First-principles data

r²SCAN+rVV10 predicts that InTe$_2$Se (P2$_1$/m) has a density of 6.24 g/cm³, an energy above competing phases of 84 meV/atom, a cohesive energy of 2.86 eV/atom and a states at Fermi level of 0.18 per eV per atom. r²SCAN+U+rVV10 predicts that W$_3$O$_8$ (Pbam) has a density of 8.12 g/cm³, an energy above competing phases of 26 meV/atom and a states at Fermi level of 0.07 per eV per atom.